Calculations on Mg2RuPtIn2 (210) (space group No. 134) with r2SCAN yield a γ_surf of 1.30 J m-2.

Calculations on CaV2W4S12 (space group No. 162) with r²SCAN+rVV10 yield a calculated VBM–CBM gap of 0.84 eV.

With r²SCAN+rVV10, we obtain for ordered Hg0.8Zn0.2Br2 (space group No. 166) a calculated density of 6.47 g/cm³, an energy relative to competing phases of 37 meV/atom and a cohesive energy of 1.90 eV per atom.

With r²SCAN, of the electrons alone, at long wavelengths, we obtain for Y2Hf3O9 (space group P-1) a Δn of 0.037 and a refractive index of 2.076.

Calculations on CsLu4Ga3Sn2O15 (space group No. 143) with r²SCANh yield a magnetization M of 0.00 μB/atom.

Calculations on Fe2Ga3N5 (space group Cmc21) with r2SCAN yield a bulk modulus B of 188 GPa.

Calculations on Zn3InAlO6 (space group R3m) with an optimally tuned hybrid (PBE-based) yield a tuned short-range Fock exchange fraction α of 32.3 % and a WF spread Ω for the orbital used to tune the hybrid of 0.86 Å².

With r2SCAN, we obtain for the (411) surface of PtGa4 (space group Im-3m) a γ_surf of 0.08 J m-2.

Calculations on K5V10O27F (space group Pm) with r2SCAN yield an average volume per atom of 15.4 Å^3/atom.

Calculations on Ge3O3N2 (space group No. 55) with r2SCAN yield a formation energy from the elements of -1.01 eV per atom.

With HSE06, with a core hole and no reference, we obtain for delafossite LaCuO2 (element: O) a mean O 1s BE (HSE06 with a core hole) of 527.34 eV.

Calculations on Ti9Si7 (space group No. 121) (spin-orbit: if heavy) with r2SCAN yield a lowest principal value of ρe-ph at room temperature from r2SCAN with any correction for spin-orbit interaction of 28.34 μΩ·cm, a maximum-to-minimum directional resistivity ratio from r2SCAN with any spin-orbit coupling correction of 4.09, a Ziman resistivity ρe-ph at T = 77 K (r²SCAN plus SOC correction, if any) of 5.48 μΩ·cm, a d ln ρe-ph/dT at room temperature (r2SCAN, SOC-corrected where applicable) of 0.397 % per K, a τ_Drude (300 K, r2SCAN, SOC-corrected where applicable) of 20.3 fs and a r2SCAN plasma energy including any spin-orbit correction of 2.06 eV.

With r2SCAN, we obtain for TaNb2VIr4Ge4 (space group No. 121) a calculated VBM–CBM gap of 0.67 eV.

Calculations on CaPb3Te4 (space group Pm-3m) with r2SCAN yield an optical dielectric constant of 17.98.

With r2SCAN, we obtain for Pb8Bi (space group No. 139) an average volume per atom of 31.3 Å^3/atom.

With AMSET without the carriers' screening of phonons (r²SCAN's bands fitted to HSE06's, with spin-orbit coupling), we obtain for silver indium telluride (space group No. 33) (temperature: 900, bands: hse06, carriers: holes, doping: 19) a μh (AMSET, 900 K) of 20 cm2/V·s, an AMSET-calculated p-type mobility at 900 K along the axis with the second-highest mobility of 20 cm2/V·s, a fraction of hole scattering due to polar phonons in the pure crystal at 900 K of 88 %, a Fröhlich scattering rate for holes in the pristine material at 900 K of 113.1 per ps, a μh (p = 10¹⁹ cm⁻³, 900 K, AMSET) of 18 cm2/V·s and an AMSET-predicted p-type electrical conductivity at a carrier density of 10¹⁹ cm⁻³ and T = 900 K of 29 S/cm.

With Boltzmann transport at a constant relaxation time (r²SCAN's bands fitted to HSE06's, with spin-orbit coupling), we obtain for Sr2GeI2 (space group No. 12) (temperature: 600, bands: hse06, doping: 19) a Seebeck coefficient at 600 K and a hole concentration of 10¹⁹ cm⁻³ in the constant relaxation time approximation of 392 μV K⁻¹, a conductivity effective mass m*c for 10¹⁹ cm⁻³ p-type doping at 600 K of 1.06 mₑ, a complexity factor at 600 K under 10¹⁹ cm⁻³ hole doping of 1.6, a power factor S²σ at optimal hole doping at 600 K for a relaxation time of 10 fs of 15.1 μW/(cm K²), a p-type PF_max (best axis, 600 K, τ = 10 fs) of 34.1 μW/(cm K²) and a thermoelectric power factor (PF) anisotropy ratio, best/worst axis, with hole doping optimised for the best axis (T = 600 K) of 337.5.

Calculations on half-Heusler ZrNiGe with r2SCAN yield an average volume per atom of 16.7 Å^3/atom.

Calculations on CaTiO3 (space group R3c) with r2SCAN yield a calculated density of 3.98 g/cm³, an energy relative to competing phases of 10 meV/atom and a cohesive energy of 6.50 eV per atom. Measurements on CaTiO3 (orthorhombic phase II, Pnma) find a density of 4.1 g/cm³ (298 K).

With r2SCAN, we obtain for TlGaGeSiO6 (101) (space group No. 88) (remark: perhaps lowered by a distortion) a γ_surf of 0.98 J m-2.

Calculations on YMg9 (space group No. 166) with r2SCAN yield an elastic shear modulus of 19 GPa and a Young's modulus of elasticity of 49 GPa.

With r2SCAN, we obtain for Fe8Co3Ga (space group P4/mmm) a bulk modulus B of 182 GPa.

Calculations on monoclinic terbium niobate with r2SCAN yield a fraction of the positive contribution to thermal expansion canceled by modes with negative Grüneisen parameters at room temperature (r2SCAN) of 0.00 %, a minimum principal CTE α_min at room temperature (r2SCAN) of -19.0 ppm/K, a maximum coefficient of linear thermal expansion in any direction at room temperature (r2SCAN) of 37.4 ppm/K, an axial CTE anisotropy Δα (max − min) at room temperature, r2SCAN of 56.3 ppm/K and a thermal expansion coefficient along the axis of lowest expansion at room temperature calculated with r2SCAN of -19.0 ppm/K.

Calculations on Ba3WC3 (space group P63) with HSE06 yield a calculated VBM–CBM gap of 0.55 eV.